| crystal | symmetry | case | theory | result |
|---|---|---|---|---|
| VAgAl | P4/nmm | - | r2SCAN meta-GGA | elastic shear modulus 68 GPa; E 174 GPa |
| triclinic Na3Ge3TaSi2O14 | P1 | - | derived from HSE06, and from the study of self-trapping (r2SCAN, with the carrier's self-interaction removed) | calculated band-gap energy reduced by the depth of the small hole polaron level 2.38 eV |
| hexagonal ScTaN2 | P6_3/mmc | - | HSE06 hybrid DFT | calculated energy gap 0.16 eV |
| monoclinic Y2ZnF8 | P2_1/c | - | DD-r2SCANH with spin-orbit coupling | bandgap difference (lowest direct − fundamental, DD-r2SCANH) 0.00 eV |
| rhombohedral Ga2GeSiTe2 | R3m | - | r2SCAN+rVV10 | mass per unit volume 5.06 g/cm^3; signed distance to the hull of all other phases (positive above) 14 meV per atom; cohesive energy of the solid 3.59 eV atom⁻¹ |
| G-phase Nb6Ni16Si7 | - | - | r2SCAN meta-GGA | mass per unit volume 8.07 g/cm^3; signed distance to the hull of all other phases (positive above) -61 meV per atom; cohesive energy of the solid 5.64 eV atom⁻¹; DOS(EF) 0.63 per eV per atom |
| Ca2NiSi2 | C2/m | (20-1) surface, no spin | r2SCAN meta-GGA | surface energy per unit area 0.59 J/m^2 |
| orthorhombic YHf3N5 | Cmcm | (1 3 0) facet | DFT (PBEsol) | valence band maximum below the vacuum level 3.65 eV |